1. non-crystalline InGaZnO4, O atom (bonded to 1 In, 1 Ga and 2 Zn; 2.73 Å from the defect) at interstitial H (charge -1; as H on metal; nearest metals Zn at 1.6 Å, Zn at 1.8 Å, In at 2.7 Å, In at 2.7 Å and Zn at 3.2 Å): LAK on r²SCAN geometries (remark: such values missed their lab check; a learned potential made the glass; usually not the lowest form at this charge; includes a lasting rearrangement of the glass) nuclear quadrupole coupling constant C_Q of ¹⁷O 3.41 MHz
2. amorphous Ga-Zn mixed oxide with a molar Ga-to-Zn ratio of 5:1, O atom (bonded to 3 Ga; 2.89 Å from the defect) at an O vacancy holding one H (charge +1; as H on metal; the missing O was bonded to 2 Ga and 1 Zn; nearest metals Ga at 1.9 Å, Ga at 2.0 Å, Ga at 3.2 Å, Ga at 3.3 Å and Zn at 3.5 Å): DFT-r2SCAN (remark: such values missed their lab check; a learned potential made the glass) nuclear quadrupole coupling constant C_Q of ¹⁷O 6.05 MHz, asymmetry parameter η of the electric field gradient tensor 0.39
3. amorphous In-Ga oxide (In:Ga = 1:1), O atom (bonded to 1 In and 2 Ga; 3.85 Å from the defect) at interstitial H (charge -1; as a hydroxyl; nearest metals In at 2.4 Å, In at 2.5 Å, Ga at 2.8 Å, In at 2.9 Å and In at 3.0 Å): DFT-r2SCAN (remark: such values missed their lab check; a learned potential made the glass; it may ionize in a larger cell; metals trap two of the electrons, and in HSE06 such forms are almost never as stable as charge +1; includes a lasting rearrangement of the glass) nuclear quadrupole coupling constant C_Q of ¹⁷O 4.03 MHz, asymmetry parameter η of the electric field gradient tensor 0.23
4. amorphous multicomponent oxide with In, Ga and Zn cations in a mole ratio of 1:1:2, O atom (bonded to 1 Ga and 3 Zn at 1.87 to 2.23 Å), pristine, quenched model 3: r²SCAN with semicore states (remark: such values missed their lab check; a learned potential made the glass) nuclear quadrupole coupling constant C_Q of ¹⁷O 3.09 MHz
5. amorphous In-Zn oxide (In:Zn = 5:1), O atom (bonded to 2 In and 2 Zn at 1.95 to 2.16 Å), defect-free, quenched sample 2: r²SCAN with semicore states (remark: such values missed their lab check; a learned potential made the glass) nuclear quadrupole coupling constant C_Q of ¹⁷O -3.52 MHz
6. amorphous multicomponent oxide with In, Ga and Zn cations in a mole ratio of 2:1:2, O atom (bonded to 1 In and 2 Zn; 3.26 Å from the defect) at an O vacancy holding two H (charge +2; as one H on metal and a hydroxyl; the missing O was bonded to 1 In, 1 Ga and 2 Zn; nearest metals Zn at 1.8 Å, Zn at 2.0 Å, Ga at 2.2 Å, In at 2.9 Å and Zn at 3.3 Å): DFT-r2SCAN (remark: such values missed their lab check; a learned potential made the glass) nuclear quadrupole coupling constant C_Q of ¹⁷O 4.10 MHz, asymmetry parameter η of the electric field gradient tensor 0.50
7. amorphous In-Ga mixed oxide with a molar In-to-Ga ratio of 1:2, O atom (bonded to 1 In and 2 Ga; 3.69 Å from the defect) at an O vacancy holding one H (charge -1; as H on metal; the missing O was bonded to 2 In and 1 Ga; nearest metals Ga at 1.5 Å, In at 2.0 Å, In at 2.4 Å, Ga at 3.0 Å and Ga at 3.4 Å): HSE06 on r²SCAN geometries (remark: such values missed their lab check; a learned potential made the glass; metals trap two of the electrons, and in HSE06 such forms are almost never as stable as charge +1) nuclear quadrupole coupling constant C_Q of ¹⁷O 4.83 MHz
8. amorphous In2O3, O atom (bonded to 4 In at 2.10 to 2.23 Å), defect-free, quenched sample 3: r²SCAN with semicore states (remark: such values missed their lab check; a learned potential made the glass) nuclear quadrupole coupling constant C_Q of ¹⁷O 2.48 MHz